First-principles data

r2SCAN ΔSCF on r2SCAN+rVV10 geometries run on clean (110) surface of InP, S atom (in F3S, which has no bond to the surface; bonded to 3 F) of reacted SF6 (split into F3S (with no bond to the surface), 2 × F (on In) and F (on P)), adsorbate coverage of 0.68 per nm² (remark: not checked against measurements; other products may be lower) finished: initial-state S 2p3/2 chemical shift referenced to S bonded to 6 F atoms in the free SF₆ molecule = -2.79 eV
r2SCAN ΔSCF on r2SCAN+rVV10 geometries run on adsorbate-free hexagonal La₂O₃(0001), S atom (in C2H5S; bonded to C, and to 3 La of the surface) of reacted EtSH (split into C2H5S (on La) and H (on O)), adsorbate coverage of 0.83 per nm² (remark: not checked against measurements; other products may be lower) finished: initial-state part of the S 2p3/2 shift (relative to S bonded to H and C in gaseous EtSH) = -1.22 eV